Calculated properties

formula	symmetry	case	method	result
Y<sub>3</sub>PdIn<sub>5</sub>	P-62m, No. 189	-0.75% uniaxial strain along [1-100]	PET-MAD-S 1.6 (machine-learned potential)	energy relative to the unstrained cell 0.424 meV/atom; uniaxial stress, positive in tension -0.725 GPa
Fe4CoNi15	P4/mmm	-2% uniaxial strain along [110]	HSE	density of states within about 0.4 eV of the Fermi level 0.256 states/eV per atom; spin polarisation near the Fermi level -22.02 %; largest spin moment on one atom 3.496 μB
Be<sub>8</sub>HfNb<sub>3</sub>	Fmmm, No. 69	-	HISS	density of states within about 0.4 eV of the Fermi level 0.281 states/eV per atom
LaY<sub>4</sub>AlO<sub>9</sub>	Cm, No. 8	-	SevenNet-0 (machine-learned potential)	shear modulus (Hill average) 48.82 GPa; Young's modulus (Hill average) 127.3 GPa; Poisson's ratio (Hill average) 0.304; longitudinal speed of sound in a polycrystal 5.775 km/s; transverse speed of sound in a polycrystal 3.065 km/s; elastic Debye temperature 421.4 K
MoCo<sub>5</sub>	Cmmm, No. 65	-	r²SCAN	longest distance from Mo to its first shell of neighbours 2.582 Å
LaAuSeSO8	P3m1	-	GGA-PBEsol	formation energy -1.37 eV/atom
Sr3Sc2O6	I4/mmm	+4.5% shear strain between [100] and [001]	HSE	theoretical band gap 4.05 eV
BaGa<sub>4</sub>O<sub>7</sub>	Pmn2<sub>1</sub>, No. 31	+1% biaxial strain in the (001) plane	DD-r2SCANH	theoretical band gap 6.12 eV